Formula & Case & Functional & Remark & Result \\
\hline
AlN (P63mc) with Sn on 1.39% of the Al sites (6.7×10²⁰ cm⁻³) & periodic array of neutral dopants, at the undoped r2SCAN lattice, site symmetry 3m & r²SCAN & not checked against measurements & mean nearest-neighbor distance of Sn 2.153 Å; shortest nearest-neighbor distance of Sn 2.127 Å; longest nearest-neighbor distance of Sn 2.232 Å; displacement of Sn from the lattice site 0.05 Å; magnetic moment per dopant 1 μB; mean nearest-neighbor distance of the replaced atom in the undoped host 1.891 Å \\
BN in the cubic F-43m structure with 3.12% of the B atoms replaced by Sn (2.7×10²¹ cm⁻³) & ordered neutral dopants, r2SCAN lattice parameters of the pristine host, site symmetry -43m & r²SCAN & not checked against measurements & mean nearest-neighbor distance of Sn 1.881 Å; displacement of Sn from the lattice site 0.00 Å; mean nearest-neighbor distance of the replaced atom in the undoped host 1.563 Å \\